Computed values

r2SCAN gives an O atom (bonded to 1 Ga and 2 Zn; 3.75 Å from the defect) at interstitial H (charge -1; as a hydroxyl; nearest metals Zn at 2.5 Å, Ga at 2.6 Å, Ga at 2.6 Å, Zn at 2.7 Å and Zn at 2.9 Å) in amorphous Ga-Zn-O with Ga:Zn = 1:1 (remark: such values missed their lab check; a learned potential made the glass; metals trap two of the electrons) a quadrupole coupling C_Q of ¹⁷O of 5.87 MHz and a field-gradient asymmetry η of 0.40.